{"compound": "tetragonal ZrNb₂Al", "space_group": "P4/mmm, no. 123", "method": "PET-OMAD-S (machine-learned potential)", "lowest ω_opt(Γ) (< 0 if imaginary) [cm^-1]": 123.9}
{"compound": "tetragonal VCo₃Al₂", "space_group": "P4/mmm, no. 123", "system": "uniaxially strained by -1.2% along [001]", "method": "hybrid DFT (HSE06)", "remark": "doubtful", "axial stress under uniaxial loading (tensile positive) [GPa]": 0.839}
{"compound": "Ga2AlPAs2", "space_group": "I-4m2", "system": "+0.8% biaxial strain in the (001) plane", "method": "DFT (PBEsol)", "lowest ω_opt(Γ) (< 0 if imaginary) [cm^-1]": 79.79, "isotropic average of the lattice thermal conductivity tensor at 300 K [W/(m K)]": 35.44, "lattice thermal conductivity perpendicular to the c axis at 300 K [W/(m K)]": 39.58, "κl,avg (300 K, no isotope scattering) [W/(m K)]": 36.23}
{"compound": "monoclinic Cu₂InGaO₄", "space_group": "P2/m, no. 10", "method": "PET-OMAD-S (machine-learned potential)", "lowest ω_opt(Γ) (< 0 if imaginary) [cm^-1]": 49.74}
{"compound": "hexagonal SrLiAs", "space_group": "P6₃/mmc, no. 194", "method": "HISS", "lowest ω_opt(Γ) (< 0 if imaginary) [cm^-1]": 92.17}
{"compound": "LaInCN2O2", "space_group": "P3m1", "method": "vdW-DF3-opt1", "remark": "without LO-TO splitting", "top zone-centre optical mode [cm^-1]": 2052}
{"compound": "trigonal Hf₃S₄Se₂", "space_group": "P3m1, no. 156", "method": "rVV10", "cell volume per atom [A^3/atom]": 23.7}
{"compound": "D019 Mn₃Ge", "system": "+2.4% biaxial strain parallel to (0001)", "method": "HISS", "magnetic moment per atom [μ_B/atom]": 3.29, "experimental value": "unstrained Mn3Ge (D0_22, I4/mmm): saturation moment per atom 0.23 μB (298 K, composition Mn3.4Ge)"}